Computed values

[r2SCAN on r2SCAN+rVV10 geometries] amorphous Al2O3 with 7.2 OH per nm², C atom (bonded to 3 H and C; 0.6 Å above the adsorbate-free surface's top heavy atom) of intact adsorbed acetylacetone (enol), coverage 0.90 per nm² (remark: one small patch, and a learned potential made the glass; the surface is metastable, as it has a lower form): ground-state q_Bader(C) = -0.01 e, Bader atomic charge q(C) in the core-hole final state, hole charge counted = -1.16 e, increase in the adsorbate's Bader electron population with the core hole (an overestimate of the charge transfer) = 0.10
[ωB97M-V//PBE0-D3(BJ)] gas-phase reaction GeBr4 + H2S → GeBr3(SH) + HBr (remark: not checked against measurements; the barrier from the reactants' complex may be much higher): enthalpy of activation, ΔH‡, at T = 298 K for a single step, with separated reactants as the zero of enthalpy = 134.4 kJ/mol, single-step Gibbs energy of the transition state relative to separated reactants at 298 K and 1 bar = 175 kJ/mol, single-step Gibbs energy of the transition state relative to separated reactants at 500 K and 1 bar = 203 kJ/mol, single-step Gibbs energy of the transition state relative to separated reactants at 700 K and 1 bar = 231 kJ/mol
[PBEsol] Sn at the Cu/α-Al2O3 coincidence phase boundary, (111) plane of Cu against the O-terminated (0001) plane of α-Al2O3, one solute per 0.72 nm² of interface, lattice-matched at 13:4 surface cells with a 13.9° twist, mismatch strain of -4.2% and -4.2% taken up by Al2O3 (remark: not checked against measurements; an idealized interface, with no sites tried inside the Al2O3): minimum segregation energy over all sites, relative to a substitutional site in bulk Cu (negative if bound) = -1.56 eV
[r2SCAN+rVV10] (111)-oriented polar orthorhombic Hf0.5Zr0.5O2 (space group Pca2_1) between short-circuited (0001)-oriented ruthenium electrodes, 6 cation planes thick, ordered alloy, hcp Ru strained to fit the film, abrupt single-domain model, polarization counted from cubic fluorite, with W in place of all the outermost cations and 1 O added for each outermost cation at its top interface, polarized away from the top interface, at the interface that the polarization points toward (remark: not checked against measurements; the film became distorted at an interface): interlayer spacing between the last cation layer of the film and the first electrode layer = 2.80 Å, interface-plane rumpling on the electrode side = 0.16 Å, electrode Bader charge (half nearest the interface) = -0.76 e/nm², average net Bader charge of the outermost O in the film = -1.27 e, maximum height of the film's O atoms above its outermost cation plane = 0.79 Å
[rev-vdW-DF2] dissociation of Mo(NH2)F5* into MoF5* and NH2* on Mo/N-terminated β-Mo2N(001): molybdenum-nitrogen distance in the activated complex (bond being broken) = 2.39 Å, imaginary frequency of the transition state (magnitude, rigid slab) = 131 cm-1, q_ads(TS), net Bader charge = -1.60 e, ΔZPE‡ (forward) = -0.02 eV
[transition-state theory on ωB97M(2)//PBE0-D3(BJ)] the gas-phase reaction TaEtCl4 → TaHCl4 + C2H4 (remark: not checked against measurements; the saddle lies below the separated products): log10(k∞/s⁻¹) at 200 °C = 1.0, log10(k∞/s⁻¹) at 300 °C = 3.1, log10(k∞/s⁻¹) at 400 °C = 4.5
[r2SCAN-D4//ωB97X-D3(BJ)] the gas-phase dissociative ionization e⁻ + MoCp(OH)2 → MoCp(OH) + OH⁺ + 2 e⁻ (remark: not checked against measurements; a ground state's spin is unsure): thermodynamic threshold energy at 0 K = 16.72 eV
[a collision-limit estimate on PBE0-D3(BJ) with Lindemann falloff] gas-phase reaction Al(CH3CH(CH2)CH3)2(iPr-amd) → Al(CH3CH(CH2)CH3)(iPr-amd) + CH3CH(CH2)CH3, iPr-amd: N,N'-diisopropylacetamidinate (remark: not checked against measurements): log₁₀ kub (s⁻¹), upper bound at T = 300 °C and p(N2) = 100 Pa = -8.6
[PBEsol] tetragonal (P42/nmc) ZrO2 with Te on 6.25% of the cation sites, stress-free, one quasi-random Zr30Te2O64 cell (remark: not checked against measurements): tr(ε∞)/3 = 5.77
[rev-vdW-DF2] atomic F adlayer on N/Ti-terminated TiN(100), simulation cell of 1.07 nm² in the surface plane (remark: not checked against measurements; the surface itself rearranges): integral formation energy per adsorbate at 14.9 nm⁻², referred to gaseous F2 = -3.50 eV
[r2SCAN + dilute-defect thermodynamics] TiAl2 [No. 65], Ti_{Al}, Al on Wyckoff site 4j, axes chosen so that a < b (remark: not checked against measurements): effective defect formation energy in the stoichiometric compound at low temperature = 1.44 eV
[r2SCAN ΔSCF on r2SCAN+rVV10 geometries] amorphous SiO2 with 4.1 Si-CH3 per nm², C atom (in a molecule with no bond to the surface; bonded to N and 2 C; C-N 1.38 Å, C-C 1.40 to 1.41 Å) of intact adsorbed benzotriazole, coverage 0.69 per nm² (remark: its lab check passed, but had no case like this; one small patch, and a learned potential made the glass): BE(C 1s) relative to E_vac of the surface prior to adsorption (single-line experimental calibration) = 289.97 eV